First-principles data

| Crystal | System | Theory | Remark | ΔEB(In 1s, initial state) with respect to the pristine-film In average [eV] | Initial-state In 1s core-level binding energy shift relative to the same atom in the defect-free structure [eV] |
|---|---|---|---|---|---|
| amorphous InGaZnO4 of low density (5.53 g/cm³) | In atom (bonded to 4 O; to 5 O without the defect; 2.42 Å from the defect) at an O vacancy (charge 0; the missing O was bonded to 1 In, 2 Ga and 1 Zn; nearest metals Ga at 1.7 Å, Zn at 1.8 Å, In at 2.4 Å, Ga at 2.5 Å and Ga at 3.4 Å) | DFT-r2SCAN | not checked against measurements; a learned potential made the glass; with the core hole its sign may differ | 0.08 | 0.21 |